DFT results

ωB97M-V/SMD//B3LYP-D4 gives the aqueous cleavage of the Si-C bond of Si(OSiH3)(OH)2-CH3 (a cluster model of a low-k organosilicate) by OH⁻ with N(CH3)4⁺ (3 further explicit waters, etchant at 1 mol/L, its parts already together, associative path) (remark: this method missed its lab check; the change with temperature is unreliable; B3LYP-D4 and ωB97M-V disagree, so the saddle may be misplaced) an overall free-energy barrier ΔG‡ (80 °C, largest climb from the reactants or any earlier minimum) of 131.5 kJ/mol and a log10 of the pseudo-first-order Eyring rate constant per bond in s⁻¹ at 80 °C and 1 mol/L preassociated etchant of -6.6.

ωB97M-V/SMD//B3LYP-D4 gives the oxidative attack of H2O2 on the Si–Ge bond of the Si(GeH3)(OH)2–GeH3 cluster model of SiGe in water (1 additional explicit water molecule(s), etchant 1 mol/L, stepwise oxidation) (remark: this method missed its lab check; the change with temperature is unreliable; ωB97M-V's barriers for Ge and SiGe are far above those from measured etch rates) an overall free-energy barrier ΔG‡ (80 °C, largest climb from the reactants or any earlier minimum) of 116.3 kJ/mol and a log10 of the Eyring rate constant per bond (s⁻¹) at 80 °C and 1 M etchant of -4.3.

ωB97M-V/SMD//B3LYP-D4 predicts that the aqueous reaction in which HO2⁻, keeping its O-O bond, cleaves the Ti-N bond of Ti(OH)3-NH2, modelling the oxidized surface of a nitride of Ti (3 added explicit waters, c(etchant) = 1 mol/L, via initial addition of the new group to the metal) (remark: this method missed its lab check; the change with temperature is unreliable; the metal has fewer neighbors than in many solids, so may react far more easily than its film; the metal may hold too few waters; ωB97M-V's barriers on metals are below measured ones) has an overall free-energy barrier ΔG‡ (80 °C, largest climb from the reactants or any earlier minimum) of 23.7 kJ/mol and a log10 of the Eyring rate constant per bond (s⁻¹) at 80 °C and 1 M etchant of 9.4.

ωB97M-V/SMD//B3LYP-D4 predicts that the Sn-O hydrolysis step in acidic wet etching of SnO (modeled by the Sn(OH)-OSnOH cluster) with aqueous H3O⁺ (hydrolytic pathway, 1 M etchant, 3 added explicit waters) (remark: this method missed its lab check; the change with temperature is unreliable; rough, as its top isn't a saddle; the metal has fewer neighbors than in many solids, so may react far more easily than its film; the metal may hold too few waters; ωB97M-V's barriers on metals are below measured ones; forms with a further bridge, which can be much lower, were left out) has an overall free-energy barrier ΔG‡ (80 °C, largest climb from the reactants or any earlier minimum) of 38.4 kJ/mol, a log10 of the Eyring rate constant per bond (s⁻¹) at 80 °C and 1 M etchant of 7.2, an overall free-energy barrier ΔG‡ (160 °C, largest climb from the reactants or any earlier minimum) of 38.8 kJ/mol and a log10 of the Eyring rate constant per bond (s⁻¹) at 160 °C and 1 M etchant of 8.3.

ωB97M-V/SMD//B3LYP-D4 gives the aqueous oxidation of the Si-Si bond of SiH2-Si on an edge of a ten-atom cage cut from silicon and capped with H, as on a (100) face (a cluster model of silicon) by H2SO5 (3 further explicit waters, etchant at 1 mol/L, its parts already together, one-step oxidation) (remark: this method missed its lab check; the change with temperature is unreliable) an overall free-energy barrier ΔG‡ (80 °C, largest climb from the reactants or any earlier minimum) of 153.6 kJ/mol, a log10 of the pseudo-first-order Eyring rate constant per bond in s⁻¹ at 80 °C and 1 mol/L preassociated etchant of -9.9, an overall free-energy barrier ΔG‡ (130 °C, largest climb from the reactants or any earlier minimum) of 163.4 kJ/mol and a log10 of the pseudo-first-order Eyring rate constant per bond in s⁻¹ at 130 °C and 1 mol/L preassociated etchant of -8.2.

ωB97M-V/SMD//B3LYP-D4 predicts that the aqueous oxidation of the Si-B bond of SiF3-BH3⁻ (a cluster model of boron-doped silicon) by peracetic acid (with 3 extra water molecules treated explicitly, 1 mol L⁻¹ etchant, oxidation via a multistep mechanism) (remark: this method missed its lab check; the change with temperature is unreliable) has an overall free-energy barrier ΔG‡ (80 °C, largest climb from the reactants or any earlier minimum) of 127.3 kJ/mol and a log10 of the Eyring rate constant per bond (s⁻¹) at 80 °C and 1 M etchant of -6.0.

ωB97M-V/SMD//B3LYP-D4 predicts that the reaction of the OH⁻ anion with Sn(OH)–OSnOH (model compound for SnO) that cleaves the Sn–O linkage in water (hydrolytic pathway, 1 M etchant, 3 added explicit waters) (remark: this method missed its lab check; the change with temperature is unreliable; rough, as its top isn't a saddle; the metal has fewer neighbors than in many solids, so may react far more easily than its film; the metal may hold too few waters; ωB97M-V's barriers on metals are below measured ones; forms with a further bridge, which can be much lower, were left out) has an overall free-energy barrier ΔG‡ (80 °C, largest climb from the reactants or any earlier minimum) of 30.5 kJ/mol and a log10 of the Eyring rate constant per bond (s⁻¹) at 80 °C and 1 M etchant of 8.4.

ωB97M-V/SMD//B3LYP-D4 gives aqueous-phase Al–N bond scission by HF + H3O⁺ in the AlN model cluster Al(OH)F(H2O)-NHAl(OH)2(H2O) (3 additional explicit water molecules, 1 M preassociated etchant, incoming ligand binds to the metal first) (remark: this method missed its lab check; the change with temperature is unreliable; the metal has fewer neighbors than in many solids, so may react far more easily than its film; the metal may hold too few waters; ωB97M-V's barriers on metals are below measured ones; forms with a further bridge, which can be much lower, were left out) an overall free-energy barrier ΔG‡ (80 °C, largest climb from the reactants or any earlier minimum) of 54.0 kJ/mol and a log10 of the pseudo-first-order Eyring rate constant per bond in s⁻¹ at 80 °C and 1 mol/L preassociated etchant of 4.9.

ωB97M-V/SMD//B3LYP-D4 predicts that In-O cleavage by aqueous acetic acid in an In(OH)2(H2O)-OIn(OH)2(H2O) cluster representing In2O3 (3 added explicit waters, c(etchant) = 1 mol/L, via initial addition of the new group to the metal) (remark: this method missed its lab check; the change with temperature is unreliable; the metal has fewer neighbors than in many solids, so may react far more easily than its film; the metal may hold too few waters; ωB97M-V's barriers on metals are below measured ones; forms with a further bridge, which can be much lower, were left out) has an overall free-energy barrier ΔG‡ (80 °C, largest climb from the reactants or any earlier minimum) of 39.0 kJ/mol and a log10 of the Eyring rate constant per bond (s⁻¹) at 80 °C and 1 M etchant of 7.1.

ωB97M-V/SMD//B3LYP-D4 gives Mo-O bond breaking by F⁻(aq) in MoO3 modeled as a MoO2(OH)-OMoO2OH cluster (3 added explicit waters, c(etchant) = 1 mol/L, via initial addition of the new group to the metal) (remark: this method missed its lab check; the change with temperature is unreliable; the metal has fewer neighbors than in many solids, so may react far more easily than its film; the metal may hold too few waters; ωB97M-V's barriers on metals are below measured ones; forms with a further bridge, which can be much lower, were left out) an overall free-energy barrier ΔG‡ (80 °C, largest climb from the reactants or any earlier minimum) of 36.1 kJ/mol and a log10 of the Eyring rate constant per bond (s⁻¹) at 80 °C and 1 M etchant of 7.5.

ωB97M-V/SMD//B3LYP-D4 gives Si–N bond cleavage by HF at SiF2-NH in the SiF2NH(SiH2NH)3 ring (silicon nitride cluster model) in aqueous solution (3 additional explicit water molecules, 1 M etchant, associative mechanism) (remark: this method missed its lab check; the change with temperature is unreliable; ωB97M-V's Si-N barriers are far below those from measured etch rates) an overall free-energy barrier ΔG‡ (80 °C, largest climb from the reactants or any earlier minimum) of 47.0 kJ/mol and a log10 of the Eyring rate constant per bond (s⁻¹) at 80 °C and 1 M etchant of 5.9.

ωB97M-V/SMD//B3LYP-D4 gives the aqueous cleavage of the Si-F bond of Si(SiH3)3-F (a cluster model of silicon after a halogen's etch) by water (4 further explicit waters, in pure water, associative path) (remark: this method missed its lab check; the change with temperature is unreliable) an overall free-energy barrier ΔG‡ (80 °C, largest climb from the reactants or any earlier minimum) of 84.9 kJ/mol, a common logarithm of the transition-state theory (TST) rate per bond per second in pure water at 80 °C of 0.3, an overall free-energy barrier ΔG‡ (160 °C, largest climb from the reactants or any earlier minimum) of 100.9 kJ/mol and a common logarithm of the transition-state theory (TST) rate per bond per second in pure water at 160 °C of 0.8.

ωB97M-V/SMD//B3LYP-D4 gives W-O bond breaking by F⁻(aq) in WO3 modeled as a WO2(OH)-OWO2OH cluster (no additional explicit waters, 1 M etchant, path with the incoming group binding the metal first) (remark: this method missed its lab check; the change with temperature is unreliable; the metal has fewer neighbors than in many solids, so may react far more easily than its film; the metal may hold too few waters; with so few waters the barrier may be far off; ωB97M-V's barriers on metals are below measured ones; forms with a further bridge, which can be much lower, were left out) an overall free-energy barrier ΔG‡ (80 °C, largest climb from the reactants or any earlier minimum) of 31.1 kJ/mol and a log10 of the Eyring rate constant per bond (s⁻¹) at 80 °C and 1 M etchant of 8.3.

ωB97M-V/SMD//B3LYP-D4 gives the aqueous cleavage of the Si-C bond of Si(OH)3-CH3 (a cluster model of a low-k organosilicate) by acid hydrolysis with H3O⁺ (1 further explicit water, etchant at 1 mol/L, dissociative path) (remark: this method missed its lab check; the change with temperature is unreliable; with so few waters the barrier may be far off) an overall free-energy barrier ΔG‡ (80 °C, largest climb from the reactants or any earlier minimum) of 167.6 kJ/mol, a log10 of the Eyring rate constant per bond (s⁻¹) at 80 °C and 1 M etchant of -11.9, an overall free-energy barrier ΔG‡ (160 °C, largest climb from the reactants or any earlier minimum) of 179.6 kJ/mol and a log10 of the Eyring rate constant per bond (s⁻¹) at 160 °C and 1 M etchant of -8.7.

ωB97M-V/SMD//B3LYP-D4 predicts that the reaction of the OH⁻ anion with AlCl2(H2O)–PH2 (model compound for AlP) that cleaves the Al–P linkage in water (hydrolytic pathway, 1 M etchant, 3 added explicit waters) (remark: this method missed its lab check; the change with temperature is unreliable; a lower path may exist; the metal has fewer neighbors than in many solids, so may react far more easily than its film; the metal may hold too few waters; ωB97M-V's barriers on metals are below measured ones) has an overall free-energy barrier ΔG‡ (80 °C, largest climb from the reactants or any earlier minimum) of 47.2 kJ/mol and a log10 of the Eyring rate constant per bond (s⁻¹) at 80 °C and 1 M etchant of 5.9.

ωB97M-V/SMD//B3LYP-D4 predicts that Ti–N bond scission by H3PO4(aq) in the TiF3-NH2 cluster model of an oxidized Ti nitride surface (3 added explicit waters, c(etchant) = 1 mol/L, via initial addition of the new group to the metal) (remark: this method missed its lab check; the change with temperature is unreliable; the metal has fewer neighbors than in many solids, so may react far more easily than its film; the metal may hold too few waters; ωB97M-V's barriers on metals are below measured ones) has an overall free-energy barrier ΔG‡ (80 °C, largest climb from the reactants or any earlier minimum) of 51.2 kJ/mol, a log10 of the Eyring rate constant per bond (s⁻¹) at 80 °C and 1 M etchant of 5.3, an overall free-energy barrier ΔG‡ (160 °C, largest climb from the reactants or any earlier minimum) of 52.3 kJ/mol and a log10 of the Eyring rate constant per bond (s⁻¹) at 160 °C and 1 M etchant of 6.7.